Formula & Case & Method & Remark & Result \\
\hline
near-interface Mg_Hf in an a-HfO2/a-InGaZn4O7 stack & layer: amorphous HfO2, distance from interface 1: 0.7 Å, bonded atoms: 5 O & HISS & one site in one model; involves a charge at which the stack's own anions bond to each other; not converged with the cell's size; the same calculation in HSE06 missed its lab check & Fermi level above the amorphous InGaZn4O7 VBM at which charge states +2 and 0 have equal formation energy 2.02 eV; Fermi level above the amorphous InGaZn4O7 VBM at which charge states 0 and -2 have equal formation energy 2.20 eV \\
near-interface N_O in an a-Al2O3/a-InGaZn4O7 stack & site with 2 Al and 2 Zn neighbors in amorphous Al2O3, 0.0 Å away from interface 1 & HISS & one site in one model; not converged with the cell's size; the same calculation in HSE06 missed its lab check & Fermi level above the amorphous InGaZn4O7 VBM at which charge states +1 and -1 have equal formation energy 2.07 eV \\